{"formula": "MAX-phase Mo2GaC", "case": "N-for-C substitution (NC), dopant: N, 25%", "xc": "DFT-PBEsol", "lattice constant a [Å]": 3.035, "lattice constant c [Å]": 13.02, "mean distance from the doped site to its 6 nearest neighbours [Å]": 2.080, "change in volume per atom [%]": -0.057}